First-principles data

| Crystal | Symmetry | Case | Method | Remark | Result | measured |
|---|---|---|---|---|---|---|
| Lu-Hg compound LuHg2 | No. 191 | - | r²SCAN+rVV10 | - | volume 22 Å3/atom | - |
| GeHCl3 | No. 173 | - | rev-vdW-DF2 | - | formation enthalpy -0.8 eV per atom | - |
| KCu2TaS4 (potassium copper tantalum sulfide) | No. 3 | gap: own, wavelength: 589, thickness: 500 | r²SCAN+rVV10 with independent particles and r²SCAN+rVV10's gap, at long wavelengths | - | long-wavelength refractive index (IPA) 2.38; static birefringence Δn (IPA) 0.241 | - |
| KMgAs | P4/nmm | - | r²SCAN+rVV10 with independent particles and r²SCAN+rVV10's gap, where absorption reaches 1 per μm | by direct transitions alone, 0.10 eV above the indirect gap | optical absorption edge taken at α = 1 μm⁻¹ 1.91 eV | - |
| Nb2In7C (niobium indium carbide) | No. 164 | wavelength: 633, thickness: 10 | PBEsol | - | plasma energy (minimum over polarisation directions) 4.11 eV; ratio of the second-largest to the largest principal plasma energy 1; 633 nm reflectivity 83 %; −ε1/ε2 at 633 nm 1.41; CIELAB lightness 93; a* (+ red, − green) -1 | - |
| reedmergnerite (NaSi3BO8) | - | - | r²SCAN, of the electrons alone, at long wavelengths | - | refractive index 1.567; optical anisotropy Δn 0.014 | refractive index = 1.565 (reedmergnerite, single crystal, at 589 nm, middle principal value) |
| HgICl | No. 59 | - | r²SCAN+D4 | - | volume 34 Å3/atom | - |
| Ni4Cu2Si3S9 | No. 44 | - | PBEsol | - | volume 16 Å3/atom | - |
| MgCN2 | No. 166 | - | r²SCAN | - | optical dielectric constant 3.22 | - |
| NaCuS (sodium copper sulfide) | No. 194 | - | r²SCAN+rVV10 | - | frequency of the lowest-lying optic mode at the zone centre 68 cm-1; highest Γ-point phonon frequency without LO–TO splitting 278 cm-1 | - |
| Ba2HfTiO6 (barium hafnium titanium oxide) | No. 225 | - | r²SCAN | - | Raman shift of the strongest line above 50 cm⁻¹ 786 cm-1; scattering efficiency S of the strongest band at Raman shifts above 50 cm⁻¹ 61.5 10⁻⁹ per cm and steradian; combined scattering efficiency of all Raman peaks above 50 cm⁻¹ (longitudinal optical phonons omitted) 101.9 10⁻⁹ per cm and steradian; contribution of the strongest Raman mode to the total peak area above 50 cm⁻¹ (without longitudinal optical modes) 60 %; highest Γ-point phonon frequency without LO–TO splitting 786 cm-1 | - |
| Sr-Au-Al compound SrAu2Al2 | No. 129 | - | r²SCAN+rVV10 | - | magnetic moment per atom 0.0 μB per atom | - |
| Yb3AuHg2Cd3 | P-62m | - | PBEsol, quasi-harmonic to first order | - | PBEsol coefficient of linear thermal expansion (CLTE) at 300 K, averaged over the three axes 19.3 ppm/°C; average Grüneisen parameter at 300 K (PBEsol) 1.79; isochoric thermal pressure coefficient at 300 K calculated with the PBEsol functional 3.24 MPa/K | - |
| Fe3RuN (iron ruthenium nitride) | No. 221 | - | r²SCAN | - | magnetic moment per atom 2.1 μB per atom | - |
| Ca7Zn4Ga4 | Immm | - | r²SCAN+rVV10 | - | magnetic moment per atom 0.0 μB per atom | - |
| CaCdO2 (calcium cadmium oxide) | No. 166 | - | r²SCAN | - | electron DOS mass 0.315 mₑ; smallest principal value of the conduction-band effective mass tensor 0.316 mₑ; m*e along the heaviest axis 0.324 mₑ; energy of the next band above the CBM at the same k-point, relative to the CBM 4.41 eV; m*_DOS,h 2.601 mₑ; effective hole mass mh* along the direction of smallest mass 0.924 mₑ | - |